| Crystal | Space group | System | Functional | Distance from Re to its nearest atom (in the bulk) [Å] | Löwdin charge of Re (in the bulk) [e] | Hirshfeld moment of Re (in the bulk) [μB] |
|---|---|---|---|---|---|---|
| Co (cobalt metal) | P6₃/mmc | substitutional Re solute on the Co site at the core of a basal-slip ⟨a⟩ edge dislocation, slip vector 1/3⟨11-20⟩, slip plane (0001), line sense along ⟨1-100⟩, linear defect density 1 per 8.7 Å | RPBE | 2.53 | -0.10 | 0.45 |